DFT results

Formula & Symmetry & Case & Method & Result \\
\hline
Ba2SnTiO6 & P4/mmm, tetragonal & +3% axial strain along [100] at fixed cross-section & rigid-ion Morse (force field) & E_strained − E_unstrained 8.403 meV per atom; uniaxial stress (tension positive) 6.348 GPa \\
Pt3TeSe5 & P3m1, trigonal & +4.5% (0001) biaxial strain & PBE+D3(BJ) & E_strained − E_unstrained 43.48 meV per atom; mean in-plane stress (negative in compression) 7.365 GPa \\
ordered HgS0.5Se0.5 & P3m1, trigonal & -2.25% (0001) biaxial strain & r²SCAN+rVV10 & E_strained − E_unstrained 7.069 meV per atom; mean in-plane stress (negative in compression) -1.810 GPa \\
BaAl4 & I4/mmm, tetragonal & +3% (001) biaxial strain & PET-MAD-S 1.6 (machine-learned potential) & E_strained − E_unstrained 11.73 meV per atom; mean in-plane stress (negative in compression) 2.581 GPa \\
periclase (magnesium oxide) & - & +3% (111) biaxial strain & DFT (PBE) & E_strained − E_unstrained 19.46 meV per atom; mean in-plane stress (negative in compression) 9.978 GPa \\
ordered Hf0.5Ti0.5O2 & Pmn21, orthorhombic & (001) plane strained biaxially by +2.25%, remaining dimensions unchanged & PET-OMAD-S (machine-learned potential) & E_strained − E_unstrained 15.57 meV per atom; mean in-plane stress (negative in compression) 5.711 GPa \\
PbSi9 & I-4 & +1.8% shear strain between [110] and [001] & GFN1-xTB (tight binding) & E_strained − E_unstrained 1.188 meV per atom; σ_shear 0.901 GPa \\
RuCo4Si10 & I4/mmm, tetragonal & -1% (001) biaxial strain & PET-OMat-S (machine-learned potential) & E_strained − E_unstrained 1.668 meV per atom; mean in-plane stress (negative in compression) -1.915 GPa \\